Computed values

| Compound | Symmetry | System | Method | Remark | Result |
|---|---|---|---|---|---|
| trigonal Ga9NAs8 | No. 157 | neutral arsenic-site vacancy (VAs) (site 1 of 3), 36-atom cell | r2SCAN+D3(BJ) | - | calculated energy separation between the highest filled and lowest empty states 0.000 eV |
| tetragonal InGaAl2N4 | No. 121 | neutral aluminum-site vacancy (VAl), 32-atom cell | DD-RSH-CAM | - | calculated energy separation between the highest filled and lowest empty states 0.000 eV |
| orthorhombic MgSnPAs | No. 24 | germanium atom occupying an arsenic lattice site (GeAs), 1 in 8 | DFT-HSE06 | - | calculated energy separation between the highest filled and lowest empty states 0.604 eV; total magnetic moment per cell 1 μ_B; largest atomic spin magnetic moment 0.347 μ_B |
| B7P3As2Sb2 | R3m | - | DFT-PBEsol | - | calculated energy separation between the highest filled and lowest empty states 0.029 eV |
| trigonal SnPt2SSe5 | No. 156 | tellurium atom occupying a sulfur lattice site (TeS), 1 in 4 | DFT (LDA) | - | calculated energy separation between the highest filled and lowest empty states 0.000 eV |
| rhombohedral bismuth iron oxide | - | silicon atom occupying an iron lattice site (SiFe), 1 in 6 | HISS | - | calculated energy separation between the highest filled and lowest empty states 2.489 eV; total magnetic moment per cell 4 μ_B; largest atomic spin magnetic moment 4.196 μ_B |
| laitakarite (Bi4Se3) | R-3m | Ag substituting for Bi (6-fold site), 6.25% Ag | HSE06+D3(BJ) | - | calculated energy separation between the highest filled and lowest empty states 0.000 eV |
| monoclinic Sn3Ge5Se2Te6 | No. 8 | neutral selenium-site vacancy (VSe) (next to 3 Ge and 3 Sn), 48-atom cell | DFT-HSE06 | - | calculated energy separation between the highest filled and lowest empty states 0.198 eV |
| triclinic Sn2SiGe3 | No. 1 | neutral tin-site vacancy (VSn) (next to 3 Ge and 1 Sn), 24-atom cell | DFT-HSE06 | - | calculated energy separation between the highest filled and lowest empty states 0.000 eV |
| trigonal Sn5Ge3Si4 | No. 156 | - | DFT-HSE06 | - | calculated energy separation between the highest filled and lowest empty states 0.034 eV |
| orthorhombic SnSiGe2 | No. 38 | neutral antisite germanium on the tin sublattice (GeSn) (next to 4 Ge), 32-atom cell | DFT-PBEsol | - | calculated energy separation between the highest filled and lowest empty states 0.000 eV |
| trigonal TiSnS2Se2 | No. 164 | niobium atom occupying a titanium lattice site (NbTi), 1 in 4 | DFT (LDA) | - | calculated energy separation between the highest filled and lowest empty states 0.000 eV |
| In2Al3P3Sb2 | R3m | - | r2SCAN+D3(BJ)-ATM | - | calculated energy separation between the highest filled and lowest empty states 0.077 eV |
| monoclinic In3Al4As4Sb3 | No. 8 | neutral antisite indium on the antimony sublattice (InSb) (site 1 of 3), 42-atom cell | DFT-PBEsol | doubtful: the moment doesn't fit the electron count, so bands are partly filled on this k-mesh | calculated energy separation between the highest filled and lowest empty states 0.000 eV |
| orthorhombic copper metagermanate | No. 51 | - | BEEF-vdW | not the ground state | calculated energy separation between the highest filled and lowest empty states 0.139 eV |
| monoclinic TaAs2 (tantalum diarsenide) | No. 12 | neutral arsenic-site vacancy (VAs) (8-fold site), 36-atom cell | DFT-HSE06 | - | calculated energy separation between the highest filled and lowest empty states 0.000 eV |
| rhombohedral MgZn6O7 | No. 160 | aluminum atom occupying a zinc lattice site (AlZn) (site 2 of 6), 16.7% Al | DFT-PBEsol | - | calculated energy separation between the highest filled and lowest empty states 0.000 eV |
| monoclinic HfV2O6 | No. 12 | antimony atom occupying a vanadium lattice site (Sb_V), 1 in 6 | TPSSh | - | calculated energy separation between the highest filled and lowest empty states 1.159 eV; total magnetic moment per cell 4 μ_B; largest atomic spin magnetic moment 0.971 μ_B |
| rhombohedral Y6ScAlN8 | No. 166 | neutral antisite aluminum on the nitrogen sublattice (AlN) (site 2 of 4), 48-atom cell | DFT-PBEsol | doubtful: the moment doesn't fit the electron count, so bands are partly filled on this k-mesh | calculated energy separation between the highest filled and lowest empty states 0.000 eV |
| triclinic TeBr4 (tellurium(IV) bromide) | No. 2 | neutral lithium interstitial defect (Li_i), 30-atom cell | DD-PBE0 | - | calculated energy separation between the highest filled and lowest empty states 1.518 eV; total magnetic moment per cell 1 μ_B; largest atomic spin magnetic moment 0.505 μ_B |
| YSc2In3N6 | P4/mmm | Zr substituting for Y, 1 in 4 | DFT-r2SCAN | - | calculated energy separation between the highest filled and lowest empty states 0.000 eV |
| SnGe2Si13 | P-42m | neutral Si vacancy (site 2 of 4), 32-atom cell | DFT-HSE06 | - | calculated energy separation between the highest filled and lowest empty states 0.000 eV |
| tetragonal Ba2Ag2SeTeF2 | No. 99 | neutral antisite silver on the selenium sublattice (AgSe), 32-atom cell | r2SCANh | - | calculated energy separation between the highest filled and lowest empty states 0.000 eV; largest atomic spin magnetic moment 0.063 μ_B |
| 1T-TiS2 | P-3m1 | Sn substituting for Ti, 1 in 9 | r2SCAN+rVV10 | - | calculated energy separation between the highest filled and lowest empty states 0.185 eV |